{"formula": "SnIrTe", "sg": "#14", "xc": "G0W0 from r2SCAN (with r2SCAN's spin-orbit coupling added)", "computed smallest direct gap from G0W0 with spin-orbit coupling [eV]": 0.80, "computed energy difference between the lowest direct and fundamental quasiparticle gaps (G₀W₀ including spin–orbit coupling) [eV]": 0.37}